According to r2SCAN+rVV10, the (0 0 1) face of F4FeMg (C2/c, #15) (t_film = 3.6 Å) has a maximum spin magnetic moment on a single atom of 3.523 μ_B.

According to r²SCAN, BaAl4O7 (P63/m) has a Hill shear modulus of 94.21 GPa, an E_Hill of 237.9 GPa, a single-crystal elastic constant C11 of 295.4 GPa, a single-crystal elastic constant C12 of 127.5 GPa, a single-crystal elastic constant C13 of 78.20 GPa and a single-crystal elastic constant C33 of 344.0 GPa.